formula & symmetry & case & method & remark & result \\
\hline
In2GaAlO6 & Cm & +1% biaxial strain in the (010) plane, other dimensions held & PBEsol & doubtful & hole effective mass mh* harmonically averaged over directions 3.449 m0 \\
CuFr2F5 & P4/mmm & - & r²SCAN+SOC & - & magnetic moment per atom 0.2 μB/atom \\